DFT results

rutile TiO₂ (space group P4₂/mnm), +1.5% shear strain between [001] and [100] / PBE / calculated smallest direct gap 1.852 eV [observed: unstrained TiO2 (rutile, P42/mnm): smallest direct gap = 3.2 eV]